Relaxed structures from a DFT study of Zn2SnO4 (P4122) with W on 12.5% of the Zn sites (3.1×10²¹ cm⁻³); periodic array of neutral dopants, site beside 6 O, at the undoped r2SCAN lattice

They can include metastable forms, forms that only their symmetry keeps from distorting, and reference structures, such as a clean host or a free molecule. Many lattices were held, and may come from another functional.

A doped cell (16 O, 4 Sn, 1 W and 7 Zn atoms), relaxed in r2SCAN on the undoped crystal's lattice:
28
Lattice="6.133 0 0 0 6.133 0 0 0 8.6148" pbc="T T T"
Sn 2.921 1.311 0.019
O 4.477 0.027 0.06
O 4.583 2.768 0.075
Zn 1.497 4.396 1.249
O 0.041 1.588 2.049
Zn 4.71 6.125 2.149
O 3.284 1.548 2.168
Sn 4.675 3.032 2.152
O 3.167 4.527 2.22
O 5.993 4.548 2.296
Zn 1.634 1.576 3.255
O 4.552 3.202 4.218
O 4.566 6.101 4.229
Sn 3.097 4.704 4.319
Zn 6.127 4.77 4.29
O 1.586 6.079 4.327
O 1.6 3.228 4.367
Zn 4.541 1.574 5.368
O 0.042 4.594 6.264
Zn 1.461 0.075 6.362
Sn 1.448 3.138 6.437
O 2.937 4.634 6.411
O 0.032 1.601 6.532
O 2.923 1.675 6.457
Zn 4.705 4.519 7.574
O 1.272 3.044 8.478
W 0.248 1.195 8.597
O 0.675 5.57 8.565

A doped cell (16 O, 4 Sn, 1 W and 7 Zn atoms), relaxed in r2SCAN on the undoped crystal's lattice:
28
Lattice="6.133 0 0 0 6.133 0 0 0 8.6148" pbc="T T T"
Sn 3.066 1.253 0
W 0 1.388 0
O 4.756 2.916 0.092
O 4.837 6.056 0.06
Zn 1.48 4.495 1.146
O 0.046 1.626 2.042
Zn 4.737 0.033 2.246
Sn 4.661 3.093 2.185
O 3.169 4.568 2.208
O 3.34 1.545 2.284
O 6.022 4.594 2.26
Zn 1.644 1.589 3.275
O 4.568 3.252 4.255
Zn 0 4.737 4.307
Sn 3.066 4.733 4.307
O 1.541 6.076 4.32
O 4.592 6.076 4.295
O 1.565 3.252 4.36
Zn 4.489 1.589 5.34
O 2.793 1.545 6.331
Zn 1.396 0.033 6.369
Sn 1.472 3.093 6.429
O 0.111 4.594 6.355
O 2.964 4.568 6.407
O 6.087 1.626 6.572
Zn 4.653 4.495 7.469
O 1.377 2.916 8.523
O 1.296 6.056 8.554

A doped cell (16 O, 4 Sn, 1 W and 7 Zn atoms, net moment 3 μB), relaxed in r2SCAN on the undoped crystal's lattice:
28
Lattice="6.133 0 0 0 6.133 0 0 0 8.6148" pbc="T T T"
W 0 1.445 0
Sn 3.066 1.401 0
O 4.588 0.024 0.059
O 4.575 2.914 0.081
Zn 1.532 4.562 1.125
O 3.209 1.557 2.071
O 6.069 1.555 2.113
Sn 4.668 3.079 2.205
O 3.192 4.575 2.226
O 6.053 4.573 2.22
Zn 4.723 6.122 2.197
Zn 1.578 1.563 3.242
O 4.555 3.221 4.261
Sn 3.066 4.73 4.307
Zn 0 4.765 4.307
O 4.577 6.09 4.257
O 1.578 3.221 4.354
O 1.556 6.09 4.358
Zn 4.555 1.563 5.372
Sn 1.465 3.079 6.409
O 0.08 4.573 6.395
O 2.941 4.575 6.389
Zn 1.41 6.122 6.418
O 0.064 1.555 6.502
O 2.924 1.557 6.543
Zn 4.601 4.562 7.49
O 1.558 2.914 8.534
O 1.545 0.024 8.556
